DFT results

ZnSO4 (Pnma) (+1.6% uniaxial strain along [010]) was studied in PBEsol, where its strain energy equals 0.559 meV atom⁻¹ and its uniaxial stress σ (positive in tension) equals 1.348 GPa.